Ti$_4$NbTe$_8$ (titanium niobium telluride) (#12) was studied in r2SCAN+rVV10, where its bulk modulus equals 52 GPa. cubic perovskite cesium calcium chloride (210) was studied in r2SCAN+rVV10, where its surface energy equals 0.42 J m⁻². Mg$_2$In$_2$Te$_5$ (magnesium indium telluride) (#164) was studied in r2SCAN+rVV10, where its cell volume per atom equals 32.3 Å³/atom. A (001)-oriented surface of Ba$_8$Bi$_4$O$_{17}$ (barium bismuth oxide) (#8) was studied in r2SCAN (remark: may be polar), where its surface energy equals 0.81 J m⁻². BaAs$_2$P (#12) was studied in r2SCAN+rVV10, where its cell volume per atom equals 26.7 Å³/atom. MgSnF6 (R-3) was studied in HSE06, where its computed smallest direct band-gap energy E$_g$,dir equals 7.80 eV and its computed band gap with SOC equals 7.79 eV. chalcopyrite SnMgP$_2$ was studied in r2SCAN, where its cell volume per atom equals 25.0 Å³/atom. Within r2SCAN, Th3OsC3 (P4/mmm) is found to have a net magnetization of 0.00 μB/atom. Within r2SCAN+U, clinopyroxene MnCaGe$_2$O$_6$ is found to have a net magnetization of 0.00 μB/atom. Within r2SCAN, TiWB$_2$ (titanium tungsten boride) (#38) is found to have an E$_{form}$ of -0.83 eV per atom. Ca$_5$P$_8$ (calcium phosphide) (#12) was studied in r2SCAN+rVV10, where its bulk modulus equals 59 GPa. CuRuO$_4$ (copper ruthenium oxide) (#30) was studied in HSE06, where its E$_{form}$ equals -0.59 eV per atom.